Calculated properties

At the RPBE at r2SCAN's lattice level, a Hf dopant on an Al site next to an O dopant on a N site in wurtzite AlN (P63mc) (defect charge 0, Cs point symmetry) shows an average distance between the defect O atom and 2 neighboring Al atoms of 1.794 Å.